## FeSi2 (iron disilicide) (space group P4/mmm), Li_Fe defect, 1 in 8
r2SCAN results
energy of substitution: 1.24 eV

## Mg2HfSnO6 (space group R3), Zr substituting for Hf, 1 in 4
r2SCAN-L results
theoretical width of the largest electronic gap close to EF: 4.323 eV
theoretical energy of the lowest unoccupied state relative to the highest occupied state: 4.323 eV